Calculated properties

| Formula | Symmetry | Case | experimental value | Functional | Remark | Result |
|---|---|---|---|---|---|---|
| PtGeS2Se | C2/m | - | - | rVV10 | - | lowest Γ-point phonon frequency excluding acoustic modes (imaginary reported as negative) 35.29 1/cm |
| CaIrSn | P4/nmm | - | - | r2SCAN | - | lowest Γ-point phonon frequency excluding acoustic modes (imaginary reported as negative) 87.19 1/cm |
| TiAuGa | F-43m | - | - | MACE-MPA-0 (machine-learned potential) | - | lowest Γ-point phonon frequency excluding acoustic modes (imaginary reported as negative) 153.4 1/cm |
| ZnCd2HgS4 | P-42m | - | - | PBEsol | - | lowest Γ-point phonon frequency excluding acoustic modes (imaginary reported as negative) 37.62 1/cm |
| L12 TiIr3 | Pm-3m | - | - | optB88-vdW | - | lowest Γ-point phonon frequency excluding acoustic modes (imaginary reported as negative) 122.2 1/cm |
| WMo3 | Immm | fixed TiMo3 cell | - | r2SCAN | - | lowest Γ-point phonon frequency excluding acoustic modes (imaginary reported as negative) 135.2 1/cm; λ_ep 0.366; conduction-electron mean free path at 300 K 14.49 nm |
| PbO | P63/mmc | on the lattice of BaO | - | optB88-vdW | doubtful: the result may have an error that comes from the set-up or the analysis | lowest Γ-point phonon frequency excluding acoustic modes (imaginary reported as negative) -230.5 1/cm |
| FrKCl2 | R-3m | - | - | r²SCAN+D3(BJ) | - | lowest Γ-point phonon frequency excluding acoustic modes (imaginary reported as negative) 63.59 1/cm; ⟨ε_∞⟩ 2.412; polarization-averaged long-wavelength refractive index 1.553; birefringence n_∥ − n_⊥ relative to the optic axis 0.008 |
| RbCu3O2 | P-3m1 | - | - | PBEsol | - | lowest Γ-point phonon frequency excluding acoustic modes (imaginary reported as negative) 39.35 1/cm; ⟨ε_∞⟩ 4.964; polarization-averaged long-wavelength refractive index 2.228 |
| Nb7Ir | I4/mmm | fixed V7Ir cell | - | PBEsol | - | lowest Γ-point phonon frequency excluding acoustic modes (imaginary reported as negative) 176.8 1/cm |
| Cs3Ag2I | P4/mmm | - | - | LDA | doubtful: it relaxed to a cell whose proportions differ from the given one's by over 8% | lowest Γ-point phonon frequency excluding acoustic modes (imaginary reported as negative) 23.47 1/cm |
| CdSiP2 | I-42d | - | refractive index 3.414 (at 632.8 nm, in the basal plane, 300 K) | r2SCAN | - | lowest Γ-point phonon frequency excluding acoustic modes (imaginary reported as negative) 69.37 1/cm; ⟨ε_∞⟩ 9.607; polarization-averaged long-wavelength refractive index 3.100 |
| rutile NbO2 | P42/mnm | at 2.5 GPa | - | HSE06 | - | lowest Γ-point phonon frequency excluding acoustic modes (imaginary reported as negative) 65.10 1/cm |
| Ag2CO3 | P21/m | - | - | CAM-B3LYP | doubtful: it relaxed to a cell whose proportions differ from the given one's by over 8% | lowest Γ-point phonon frequency excluding acoustic modes (imaginary reported as negative) 21.53 1/cm |
| Na2PbSnCl6 | R3 | -3% strain applied along the [0001] axis | - | PBEsol | - | lowest Γ-point phonon frequency excluding acoustic modes (imaginary reported as negative) 53.65 1/cm; ⟨ε_∞⟩ 3.774; polarization-averaged long-wavelength refractive index 1.943; birefringence n_∥ − n_⊥ relative to the optic axis -0.021 |
| MgBeGe2P4 | I-4 | -3.6% isotropic strain within the (001) plane | - | r2SCAN | - | lowest Γ-point phonon frequency excluding acoustic modes (imaginary reported as negative) 117.2 1/cm; ⟨ε_∞⟩ 9.368; polarization-averaged long-wavelength refractive index 3.061 |
| SiTe2 | I-42d | +0.8% uniaxial strain along [001] | - | r2SCAN | - | lowest Γ-point phonon frequency excluding acoustic modes (imaginary reported as negative) 46.76 1/cm; directionally averaged lattice thermal conductivity κ_L at 300 K 3.070 W m⁻¹ K⁻¹; κ_lat ⊥ c at 300 K 2.794 W m⁻¹ K⁻¹; lattice thermal conductivity κ_L along c at 300 K 3.621 W m⁻¹ K⁻¹; isotopically pure lattice thermal conductivity κ_pure at 300 K, averaged over x, y and z 3.176 W m⁻¹ K⁻¹ |
| GaBrCl2 | P1 | - | - | PET-OMAD-S+D3(BJ) (machine-learned potential) | - | lowest Γ-point phonon frequency excluding acoustic modes (imaginary reported as negative) 75.17 1/cm |
| Pt3Au2 | R-3m | +4.5% shear strain between [11-20] and [0001] | - | MACE-MPA-0 (machine-learned potential) | - | lowest Γ-point phonon frequency excluding acoustic modes (imaginary reported as negative) 27.37 1/cm |
| HfZnIn2 | P4/mmm | - | - | PET-OMAD-S (machine-learned potential) | - | lowest Γ-point phonon frequency excluding acoustic modes (imaginary reported as negative) 106.8 1/cm |
| ScCuPtSn | F-43m | - | - | PET-MAD-S 1.6 (machine-learned potential) | - | lowest Γ-point phonon frequency excluding acoustic modes (imaginary reported as negative) 73.24 1/cm |
| AuInS4 | C2/m | - | - | r2SCAN | - | lowest Γ-point phonon frequency excluding acoustic modes (imaginary reported as negative) -320.0 1/cm |
| In6P3AsSb2 | P3m1 | - | - | PBEsol | - | lowest Γ-point phonon frequency excluding acoustic modes (imaginary reported as negative) 24.51 1/cm |
| Al4P3Sb | P3m1 | - | - | GFN1-xTB (tight binding) | - | lowest Γ-point phonon frequency excluding acoustic modes (imaginary reported as negative) 23.16 1/cm |
| InGaAl4P2As4 | Cm | +3% (100) biaxial strain, out-of-plane dimension fixed | - | r2SCAN | - | lowest Γ-point phonon frequency excluding acoustic modes (imaginary reported as negative) 74.01 1/cm; ⟨ε_∞⟩ 9.144; polarization-averaged long-wavelength refractive index 3.024 |
| YAu2Ge2 | I4/mmm | at 9 GPa | - | r2SCAN | - | lowest Γ-point phonon frequency excluding acoustic modes (imaginary reported as negative) 38.79 1/cm |
| ZrSi2C3 | Imm2 | -3% strain applied along the [010] axis | - | r2SCAN | - | lowest Γ-point phonon frequency excluding acoustic modes (imaginary reported as negative) 170.1 1/cm |
| tetragonal SrCuO2 | - | [110]–[001] shear strain: +4.5% | - | r2SCAN | - | lowest Γ-point phonon frequency excluding acoustic modes (imaginary reported as negative) 145.8 1/cm |
| CsTlIn2Br4 | P2/m | - | - | PBEsol | - | lowest Γ-point phonon frequency excluding acoustic modes (imaginary reported as negative) -32.10 1/cm; ⟨ε_∞⟩ 4.764; polarization-averaged long-wavelength refractive index 2.183 |
| Mn2P | P4/nmm | on the lattice of Mn2As | - | r2SCAN | - | lowest Γ-point phonon frequency excluding acoustic modes (imaginary reported as negative) 105.1 1/cm |
| Ge4F4I3Br | Cm | - | - | r²SCAN+rVV10 | - | lowest Γ-point phonon frequency excluding acoustic modes (imaginary reported as negative) 38.36 1/cm |
| SnGe5C2 | Cmm2 | 4 GPa | - | PET-OMat-S (machine-learned potential) | - | lowest Γ-point phonon frequency excluding acoustic modes (imaginary reported as negative) 74.34 1/cm |